HISS predicts that a defect pair of a substitutional Au atom and the F interstitial in silicon (Si) (N↑ − N↓ equivalent to 2 μB at q = 0 and 1 μB at q = -1) (remark: it has rearranged away from the named sites; the spin is unsure; one vibration describes it poorly; such barriers missed their lab check, and real ones can be far lower) has a Marcus capture barrier (electron capture at charge 0) of 0.01 eV and a Marcus capture barrier (hole capture at charge -1) of 0.77 eV.

r2SCAN predicts that a defect pair of a Si-on-N antisite and a N vacancy defect in β-silicon nitride (at N sites with 3 Si neighbors (average 1.73 Å) and 3 Si neighbors (average 1.74 Å), spin moment 0 μB in the +2 charge state and 1 μB in the +1 charge state, with the +1 charge state in a metastable structure) (remark: such barriers missed their lab check, and real ones can be far lower) has a Marcus capture barrier (electron capture at charge +2) of 0.99 eV, a classical capture barrier from the configuration-coordinate curves (hole capture at charge +1) of 0.52 eV and a Marcus capture barrier (hole capture at charge +1) of 0.41 eV.

HSE06 gives a Si vacancy defect in alpha-quartz silica (N↑ − N↓ equivalent to 0 μB at q = -2 and 1 μB at q = -3) (remark: a lower electronic state was found; an unsure charge correction; other motions may carry the capture; one vibration describes it poorly; from an extrapolated curve; such barriers missed their lab check, and real ones can be far lower) a Marcus capture barrier (hole capture at charge -3) of 0.18 eV.

r2SCAN predicts that a Re-on-Hf substitution in m-hafnium oxide (N↑ − N↓ equivalent to 2 μB at q = +1 and 3 μB at q = 0) (remark: a lower electronic state was found; such barriers missed their lab check, and real ones can be far lower) has a Marcus capture barrier (electron capture at charge +1) of 0.10 eV.

DD-r2SCAN predicts that an As-on-O substitution in monoclinic gallium oxide (on O bonded to 4 Ga at 2.01 Å on average, magnetization 0 μB per cell at charge +5 and 1 μB per cell at charge +4) (remark: it has rearranged away from the named sites; the same atoms are lower as another defect; one charge is never the lowest (negative U); an unsure charge correction; the host also self-traps holes; from an extrapolated curve; such barriers missed their lab check, and real ones can be far lower) has a Marcus capture barrier (hole capture at charge +4) of 0.15 eV.

r2SCAN gives an Al vacancy defect in sapphire (alumina) (N↑ − N↓ equivalent to 3 μB at q = 0 and 2 μB at q = -1) (remark: the spin is unsure; such barriers missed their lab check, and real ones can be far lower) a Marcus capture barrier (hole capture at charge -1) of 0.01 eV.

HISS predicts that a defect pair of a Sc-on-Ga substitution and a Ga vacancy defect in gallium nitride (GaN) (N↑ − N↓ equivalent to 2 μB at q = +1 and 3 μB at q = 0) (remark: may be a broken-symmetry spin state; the spin is unsure; the pair isn't bound at some charges; other motions may carry the capture; such barriers missed their lab check, and real ones can be far lower) has a Marcus capture barrier (electron capture at charge +1) of 2.12 eV.

r2SCAN gives a carbon divacancy in 4H-silicon carbide (both on k sites of C, spin moment 1 μB in charge state +1 and 0 μB in charge state 0) (remark: such barriers missed their lab check, and real ones can be far lower) a Marcus capture barrier (electron capture at charge +1) of 0.38 eV, a classical capture barrier from the configuration-coordinate curves (hole capture at charge 0) of 0.71 eV and a Marcus capture barrier (hole capture at charge 0) of 0.38 eV.

HISS predicts that a Cu-on-In substitution in c-indium oxide (on In bonded to 6 O at 2.18 Å on average, magnetization 3 μB per cell at charge +1 and 2 μB per cell at charge 0) (remark: the spin is unsure; the carrier changes its orbital on the way; such barriers missed their lab check, and real ones can be far lower) has a Marcus capture barrier (electron capture at charge +1) of 0.59 eV.